{"formula": "NbWIr6", "sg": "P-6m2", "xc": "r²SCAN", "DOS(E_F) [per eV per atom]": 0.44}